Computed values

Formula & Space group & Method & Largest screened d-shell local moment in the paramagnetic phase [Bohr magnetons] & Maximum equal-time d-shell moment [Bohr magnetons] & Ratio of the quasiparticle effective mass to the band mass \\
\hline
rhombohedral TiInBr₆ & R3̄ & PBEsol+DMFT & 0.652 & 1.482 & 1.823 \\
PtSnMoSe6 & P3m1 & PBEsol+DMFT & 0.578 & 1.983 & 1.469 \\